crystal & space group & theory & states at Fermi level with spin-orbit coupling [per eV per atom] \\
\hline
SrPtBi & I4$_1$md, no. 109 & r²SCAN+rVV10 & 0.36 \\
EuAmZr$_2$O$_7$ & Imma, no. 74 & r²SCAN & 0.60 \\